In3Te4 (R-3m, no. 166) / optB88-vdW / mass density 6.38 g/cm³ / E_compound − E_competing phases 12 meV/atom / total density of states (TDOS) at EF 0.22 per eV per atom
Ti3PtN (R-3c, no. 167), (10-14) surface / r²SCAN / surface energy γ 2.3 J/m²
CaSi2 (I4_1/amd, no. 141) / r²SCAN / K0 66 GPa
Bi3GaO6 (Cmc2_1, no. 36), (110) surface / band alignment in G0W0 (on r²SCAN's bands) (remark: the crystal distorts in a learned potential) / ionisation potential of the most stable crystal face from one-shot GW 6.46 eV / EA (G0W0) 2.64 eV
CuHg2InS4 (Pmn2_1, no. 31), (110) surface / r²SCAN / Ead (intact CH4, r2SCAN) -0.09 eV
Sn2WO5 (P2_1/c, no. 14) / r²SCAN / G 15 GPa / Young's modulus E 37 GPa
MgCdZnMnTi4O12 (P1, no. 1) / r²SCAN+U / mass density 4.92 g/cm³ / E_compound − E_competing phases 13 meV/atom
NiAs-type PdTe, (20-21) surface / GGA-PBEsol / work function 4.8 eV